First-principles data

Formula; System; Method; Isotropic part of the nitrogen-14 hyperfine tensor [MHz]; Axial part b of the ¹⁴N hyperfine interaction (A∥ = a_iso + 2b) [MHz]; ¹⁴N nuclear quadrupole coupling constant [MHz]; Atomic spin population (Voronoi partitioning) [electrons]
beta-trisilicon tetranitride; Re atom occupying a Si lattice site, charge 0, spin 1/2, about Cs symmetry, nucleus: N with 2 Si at 1.72 Å and 1 Re at 2.04 Å, 2.04 Å from the atom with the most spin; DD-PBE0 on HSE06 geometries; -6.51; 0.91; -2.50; 0.033